## MgGe2O5 (P-1), at 300 K
r2SCAN results
cutoff frequency for 50% of the phonon heat transport in 100 nm grains: 106 cm-1
cutoff frequency for 90% of the phonon heat transport in 100 nm grains: 301 cm-1

## sodalite-type Al3Li4Ge3O12Br, T = 300 K
r2SCAN results
cutoff frequency for 50% of the phonon heat transport in 100 nm grains: 58 cm-1
cutoff frequency for 90% of the phonon heat transport in 100 nm grains: 161 cm-1